DFT results

Q: What does PBEsol give for BaSrZr2O6 (Imm2) ([100] axis strained uniaxially by +2%)?
A: The electron band mass is 0.68 mₑ.

Q: What does LDA give for MgZnSe2 (R3m)?
A: The electron band mass is 0.13 mₑ.

Task: estimate the HSE06 result for ScSeTe (P-1).
Answer: electron band mass 0.43 mₑ

Q: What does PBEsol give for chalcopyrite AgGaTe2 (uniaxial [110] strain of +1%, laterally clamped) (remark: doubtful: the gap is so narrow that the bands may be inverted)?
A: The electron band mass is 0.03 mₑ.

Q: What does MS1 give for BeGa2SiN4 (I-42m)?
A: The electron band mass is 0.32 mₑ.

Q: What does PBEsol+D3 give for Al6Te2Se3S (P3m1) (+2% biaxial strain in the (0001) plane)?
A: The electron band mass is 0.44 mₑ.

Q: What does r2SCAN+D4 give for C2H8IN (C2/m)?
A: The electron band mass is 0.80 mₑ.

Task: estimate the r2SCAN result for Ag3PSe4 (Pmn21) (+0.8% biaxial strain in the (100) plane).
Answer: electron band mass 0.18 mₑ

Q: What does r2SCAN give for Ca2HgC3N6 (C2/m)?
A: The electron band mass is 1.33 mₑ.

Task: estimate the optB88-vdW result for W2Mo2Se3Te5 (P3m1) ((0001) biaxial strain, ε = -4.5%).
Answer: electron band mass 0.45 mₑ

Q: What does rev-vdW-DF2 give for TiSn2S4Se2 (P-3m1) (remark: doubtful: the gap is so narrow that the bands may be inverted)?
A: The electron band mass is 0.80 mₑ.

Q: What does TASK give for Li5NCl2 (Immm)?
A: The electron band mass is 0.55 mₑ.